First-principles data

Task: estimate the r2SCAN meta-GGA result for Ga4Cr2Hf (space group #139).
Answer: energy of formation -0.23 eV per atom

Q: What does r2SCAN meta-GGA give for CoNiAl2 (space group Fm-3m)?
A: The energy of formation is -0.61 eV per atom.

Q: What does r2SCAN meta-GGA give for Rh3P2 (space group #115)?
A: The energy of formation is -0.76 eV per atom.

Q: What does r2SCAN meta-GGA give for Pt2Ca5As (space group #140)?
A: The energy of formation is -0.98 eV per atom.

Task: estimate the r2SCAN+rVV10 result for Ru2TiSb (space group I4/mmm).
Answer: energy of formation -0.49 eV per atom

Task: estimate the r2SCAN+rVV10 result for AlHfPt2 (space group #194).
Answer: energy of formation -1.22 eV per atom

Task: estimate the r2SCAN meta-GGA result for ThBaB2C2 (space group #12).
Answer: energy of formation -0.30 eV per atom

Task: estimate the r2SCAN meta-GGA result for Tb5Al4C6H2 (space group #166).
Answer: energy of formation -0.52 eV per atom

Q: What does r2SCAN+rVV10 give for SnLaI (space group #12)?
A: The energy of formation is -1.16 eV per atom.

Q: What does r2SCAN meta-GGA give for RhPtF5 (space group #13)?
A: The energy of formation is -1.50 eV per atom.

Q: What does r2SCAN meta-GGA give for Rh2VTe4 (space group C2/m)?
A: The energy of formation is -0.48 eV per atom.

Task: estimate the r2SCAN meta-GGA result for NdRhSi3 (space group I4mm).
Answer: energy of formation -0.83 eV per atom

Task: estimate the r2SCAN meta-GGA result for Bi2CeCaO6 (space group #2).
Answer: energy of formation -2.37 eV per atom

Experiment gives La2O3 (P-3m1) a formation enthalpy of -428.7 kcal/mol (hexagonal, 298.15 K).
Q: What does r2SCAN meta-GGA give for hexagonal La2O3 (space group P-3m1)?
A: The energy of formation is -3.68 eV per atom.

Q: What does r2SCAN meta-GGA give for Ca26PoS27 (space group #139)?
A: The energy of formation is -2.33 eV per atom.

Task: estimate the r2SCAN meta-GGA result for Rh3Ru2Y2B4 (space group #69).
Answer: energy of formation -0.73 eV per atom

Task: estimate the r2SCAN+rVV10 result for V2Tl4O7 (space group #164).
Answer: energy of formation -1.88 eV per atom

Q: What does vdW-DF3-opt2 give for BiLa2Br2 (space group #166)?
A: The energy of formation is -1.53 eV per atom.

Task: estimate the HSE06+D3 result for BiLi2K4Sb (space group #51).
Answer: energy of formation -0.54 eV per atom

Task: estimate the r2SCAN meta-GGA result for cubic perovskite MgKF3.
Answer: energy of formation -3.60 eV per atom

Q: What does r2SCAN meta-GGA give for PtIrHf (space group #62)?
A: The energy of formation is -0.98 eV per atom.

Q: What does r2SCAN meta-GGA give for LaBa2Li2P2 (space group #166)?
A: The energy of formation is -0.96 eV per atom.

Q: What does r2SCAN+rVV10 give for TiSiSe (space group #129)?
A: The energy of formation is -0.97 eV per atom.

Q: What does r2SCAN+rVV10 give for GeTa2Se2 (space group #160)?
A: The energy of formation is -0.61 eV per atom.

Q: What does r2SCAN meta-GGA give for Ni4GeSi (space group #174)?
A: The energy of formation is -0.40 eV per atom.

Q: What does r2SCAN meta-GGA give for AlLaI (space group #166)?
A: The energy of formation is -1.15 eV per atom.

Q: What does DFT (PBE) give for AuLaGe (space group #186)?
A: The energy of formation is -0.89 eV per atom.

Q: What does r2SCAN+rVV10 give for ZnTeO4 (space group #14)?
A: The energy of formation is -1.32 eV per atom.

Task: estimate the r2SCAN+rVV10 result for InOI (space group Pmmn).
Answer: energy of formation -1.30 eV per atom

Task: estimate the r2SCAN meta-GGA result for Pd3CaH (space group #221).
Answer: energy of formation -0.52 eV per atom

Task: estimate the r2SCAN+rVV10 result for KCl3 (space group #60).
Answer: energy of formation -1.26 eV per atom

Task: estimate the r2SCAN meta-GGA result for VCsTeO5 (space group #14).
Answer: energy of formation -2.00 eV per atom